Computed values

Within r2SCAN on HSE06 geometries, interstitial Ir in alpha-Al2O3 [R-3c] (charge -2, spin 1/2, about C1 symmetry, nucleus: Al with 6 O at 1.84 to 1.99 Å, 4.37 Å from the atom with the most spin) (remark: a lower, rearranged state exists; the isotropic part lacks core polarization) is found to have an a$_{iso}$(²⁷Al) of 43.9 MHz and a b(²⁷Al) = (A$_∥$ − A$_{iso}$)/2 of 2.71 MHz.